PBEsol+SOC gives CoNiAgAl3 (P4mm, tetragonal) (remark: doubtful: it includes the strain energy of another functional's geometry) a relative energy taking the I4/mmm atomic ordering with 100% unlike-species pairs as zero of -13.20 meV/atom.

OFR2 gives Hf3Ti3Ni4Zn2 (I4mm, tetragonal) (I4mm order with 78% unlike pairs) (remark: doubtful: it includes the strain energy of another functional's geometry) a relative energy taking the I4/mmm atomic ordering with 100% unlike-species pairs as zero of 2.643 meV/atom.